* α-cristobalite SiO2(101) surface with 4.9 single silanol groups per nm², C atom (in a molecule with no bond to the surface; bonded to 3 H and N; one of 3 alike) of intact adsorbed NMe3, adsorbate coverage of 0.61 per nm²: HSE06 ΔSCF on r2SCAN+rVV10 geometries (remark: not checked against measurements) core-level C 1s binding-energy shift (relative to C bonded to 3 H and N in gaseous NMe3) 0.33 eV
* gas-phase ion-pair formation e⁻ + GaH3(OMe2) → GaH3⁻ + Me2O⁺ + e⁻: B2GP-PLYP-D3(BJ)//ωB97X-D3(BJ) (remark: not checked against measurements) thermochemical onset at 0 K 10.28 eV
* a-Al2O3/a-In3GaZn2O8 interface with a nearby oxygen vacancy, 6.7 Å into the amorphous In3GaZn2O8 from interface 2, total charge +1, reaction: H in the O vacancy → the vacancy + H on a nearby anion: r2SCAN + harmonic transition-state theory (remark: one path at one site in one model; the products have a lower arrangement; only H's modes are counted; no tunnelling; not checked against measurements) hydrogen/deuterium rate ratio of the back reaction at 125 °C 5.9, hydrogen/deuterium rate ratio of the back reaction at 400 °C 2.8
* amorphous ternary oxide containing indium and zinc in a mole ratio of 1 to 1, Zn atom (neighbours O at 1.93, 1.96, 2.00 and 2.01 Å; nearest metal Zn at 2.79 Å; 2.26 Å from the defect) at an O vacancy (charge +2; the missing O was bonded to 1 In and 3 Zn; nearest metals Zn at 2.3 Å, Zn at 2.3 Å, Zn at 2.5 Å, In at 2.5 Å and Zn at 3.0 Å): HSE06 on r2SCAN geometries (remark: such values missed their lab check; a learned potential made the glass) C_Q (e²qQ/h) of ⁶⁷Zn 34.8 MHz, quadrupolar asymmetry 0.23
* interstitial hydrogen in amorphous InGaZnO4 quenched at 3 K/ps, 168-atom supercell, sample 7, EF at the CBM, referenced to ½H2: HISS (remark: a learned potential made the glass; not checked against measurements) formation energy of the most favorable site in the +1 charge state -0.47 eV, defect formation energy at the lowest-energy site (q = -1, only the hydride counted for q = -1) 0.22 eV, minimum formation energy across sites in the -1 charge state (O–H configuration with two electrons trapped nearby) -0.10 eV
* freestanding (110)-oriented tetragonal Hf0.5Zr0.5O2 (P42/nmc) thin film with a thickness of 4 cation layers, Miller indices referred to a 3.6 × 3.6 × 5.2 Å cell, alternating Hf and Zr planes, 2 H2O adsorbed per 26 Å² cell on each surface: r2SCAN+rVV10 (remark: not checked against measurements) layer-resolved ECoN averaged over both slab faces, cation layer 1 from the surface 7.6, layer-resolved ECoN averaged over both slab faces, cation layer 2 from the surface 6.4
* ZnO (zinc oxide): DFT-r2SCAN upper edge of the phonon spectrum (140-site supercell, LO-TO splitting neglected) 584 1/cm
* amorphous Si2N2O (1.7 NH2/nm², 3.4 OH/nm², 3.4 NH/nm²), reaction O-H* + HfCl4 → O-HfCl3* + HCl, 1.18 nm² supercell, gas pressure 10 Pa: transition-state theory on rev-vdW-DF2//r2SCAN+rVV10 (remark: this method missed its lab check on sticking probabilities; its edge-sharing tetrahedra may be unusually reactive; one patch of a glass that a learned potential made; the saddle may be that of another motion; the slab has a lower form) log10 of the reaction probability per impingement at T = 250 °C -0.1